cubic Sr2TiBiO6 in Fm-3m, #225, using the Sr2AlBiO6 cell parameters by PBEsol -> mean NN distance 2.089 Å, average nearest-neighbor distance at the 6-coordinate Ti site 1.881 Å
PdNi3Si4 in Pm, +3% biaxial strain in the (001) plane, other dimensions held by LDA -> mean NN distance 2.315 Å, minimum first-shell distance around Si 2.254 Å, largest Si–ligand distance in the first coordination shell 2.855 Å